First-principles data

Calculations on NiCuGe2 [Pmma] with r2SCAN meta-GGA yield an average volume per atom of 14.4 Å^3/atom.

With HSE06+D3, we obtain for W$_{2}$Mo$_{7}$Se$_{5}$S$_{61}$ [No. 1] an average volume per atom of 23.7 Å^3/atom.

With r2SCAN+rVV10, we obtain for CuGa$_{5}$S$_{8}$ [No. 111] an average volume per atom of 20.2 Å^3/atom.

With r2SCAN meta-GGA, we obtain for GeSiTeSe$_{3}$ [No. 1] an average volume per atom of 29.5 Å^3/atom.

Calculations on KBa$_{2}$IrO$_{6}$ [No. 14] with r2SCAN+rVV10 yield an average volume per atom of 16.0 Å^3/atom.

Calculations on Ti$_{2}$InC [No. 166] with r2SCAN meta-GGA yield an average volume per atom of 15.0 Å^3/atom.

Calculations on Ti3Au2C2 [P63mc] with r2SCAN meta-GGA yield an average volume per atom of 13.4 Å^3/atom.

With r2SCAN meta-GGA, we obtain for V$_{3}$WRe$_{5}$Al [No. 139] an average volume per atom of 14.2 Å^3/atom.

Calculations on MgZn3BeSe5 [P3m1] with r2SCAN meta-GGA yield an average volume per atom of 21.7 Å^3/atom.

Calculations on Sc$_{5}$AgIn$_{2}$ [No. 65] with r2SCAN meta-GGA yield an average volume per atom of 22.5 Å^3/atom.

With r2SCAN+U, we obtain for AgV$_{2}$O$_{6}$ [No. 15] an average volume per atom of 14.7 Å^3/atom.

Calculations on YWB$_{4}$ [No. 55] with r2SCAN+rVV10 yield an average volume per atom of 10.6 Å^3/atom.

With HSE06 hybrid DFT, we obtain for Ga2TiO5 [Cmcm] an average volume per atom of 11.1 Å^3/atom.

With r2SCAN meta-GGA, we obtain for Cs$_{2}$GeSe$_{3}$ [No. 12] an average volume per atom of 38.7 Å^3/atom.

Calculations on LiMg$_{2}$InO$_{4}$ [No. 65] with r2SCAN+rVV10 yield an average volume per atom of 10.0 Å^3/atom.

Calculations on PtTeO$_{3}$ [No. 12] with HSE06+D3 yield an average volume per atom of 13.0 Å^3/atom.